Calculated properties

crystal	symmetry	case	functional	remark	calculated E_gap [eV]	observed
C8H10	P2_1/c, No. 14	under 1 GPa	LDA	-	4.14	-
Br2GeI	C2/m, No. 12	under 2 GPa	GW (G0W0 from r2SCAN)	-	4.14	-
rhenium titanium selenide ReTiSe4	Cmmm, No. 65	-	LDA	-	0.00	-
nickel platinum palladium silicide NiPt2PdSi4	Pm, No. 6	-	GGA-PBEsol	-	0.00	-
HfPSe	Immm, No. 71	-	HSE	-	0.00	-
ClGaS	R3m, No. 160	-	HSE06+D3	-	3.93	-
AsB8N2P3Sb2	C2, No. 5	-	HSE	-	1.99	-
Ti2Rh	I4/mmm	-	r2SCAN+SOC	-	0.00	Ti2Rh (phase not stated): band gap = 0 eV (a metal, no gap)
Ta3B2	P4/mbm	+1% uniaxial strain along [100]	GGA-PBEsol	-	0.00	-
1T-ZrTe2	P-3m1	+2% uniaxial strain along [11-20]	GGA-PBEsol	-	0.00	-
FePdNi	C2/m	-	mBEEF	-	0.00	-
HfKO6TiY	F-43m, No. 216	constrained to the KLaHfTiO6 lattice	QSGW	-	4.81	-
scandium chromium germanide ScCr2Ge2	I4/mmm, No. 139	-	HSEsol	-	0.00	-
Rb2ZnSnTe4	I-42m	on the lattice of Rb2CdSnTe4	M11	-	5.49	-
strontium platinum oxide SrPtO3	P6_3/mmc, No. 194	-	HSE	doubtful	3.43	-
ordered NaTaSe1.5S0.5	P3m1, No. 156	biaxial ε_∥ = -2%, (0001) plane	HSE	-	0.88	-
tantalum iron boride TaFeB	Cmcm, No. 63	under 8 GPa	HSE12s	-	0.00	-
intermetallic ScIr2In	Fm-3m, No. 225	-	HSE	-	0.00	-
hexagonal Si2W	P6_222, No. 180	ε_[1-100] = +0.8%, uniaxial	HSE	-	0.39	Si2W (hexagonal, P6222): band gap = 0.4 eV (film, thermal gap from intrinsic region above 800 K, metastable phase, sheet resistivity vs temperature)
Cu2CdSiS4	Pmn21	-0.75% biaxial strain in the (010) plane	HSE	-	2.42	unstrained Cu2CdSiS4 (wurtz-stannite, Pmn21): band gap = 2.45 eV (300 K, indirect)
hafnium indium gallium nitride Hf6InGaN	F-43m, No. 216	-	LAK	-	0.00	-
Ge3PbS2Te2	R-3m, No. 166	-	HSE	-	0.70	-
silver bismuth selenide Ag3BiSe4	Fmm2, No. 42	-	HSE	-	0.00	-
PdNb2Se6	C2/m	-1.5% biaxial strain in the (100) plane, other dimensions held	HSE06+D3(BJ)	-	0.00	-
L12 Pd3Ti	-	ε_[111] = -3.6%, uniaxial	HSE12s	-	0.00	-
Pb4CdS3Se2	I4/mmm	+2.4% uniaxial strain along [001], other dimensions held	HSE	-	0.86	-
InAlSbAs	Pmm2	-	sX-LDA	-	0.59	-
chromium aluminum fluoride CrAlF6	P4/mmm, No. 123	ordered, space group P4/mmm, 33% unlike pairs	PBEsol+DMFT	-	3.77	-
zirconium palladium oxide ZrPd2O6	P-31m, No. 162	-	HSE	-	2.89	-
vanadium telluride VTe2	P6_3mc, No. 186	under 0.5 GPa	HSE	-	0.00	-
WOs2Ni	P4/mmm	on the lattice of WFe2Ni	r2SCAN-L	-	0.00	-
lanthanum lutetium bismuth antimonide La3LuBiSb3	Amm2, No. 38	biaxial ε_∥ = -0.75%, (001) plane	BEEF-vdW	-	0.00	-